First-principles data

* TaRu2 (P-6m2): DFT-HSE06 density of states N(E) averaged over approximately E_F ± 0.2 eV 0.703 states/eV per atom